Calculated properties

- monoclinic AgMgGaTe3 (Cm): strained cells' levels (r2SCAN, without spin-orbit coupling) CBM deformation potential E_def 3.4 eV